Computed values

r²SCAN predicts that interstitial hydrogen near the HfO$_{2}$/Ge(001) heterointerface (upper (001) Ge/HfO$_{2}$ face, interface 1, 3.9 Å into Ge, bonded to 1 Ge (charge +1) or 1 Ge (charge -1)) (remark: one site in one model; a metastable level in HSE06; its depth differs with its charge; the same calculation in HSE06 missed its lab check) has a transition level above valence band of Ge (0/-1) of 0.06 eV.

HSE06 gives a Ge vacancy near the interface of GeO2 on Ge(001) (3.5 Å into the Ge from interface 1, at a site bonded to 4 Ge) (remark: one site in one model; one charge is only metastable; this method missed its lab check) a transition level above valence band of Ge (-3/-4) of 1.01 eV, a transition level below conduction band of Ge (-3/-4) of -0.34 eV, a transition level above valence band of amorphous GeO2 (-3/-4) of 4.55 eV and a transition level below conduction band of amorphous GeO2 (-3/-4) of 0.64 eV.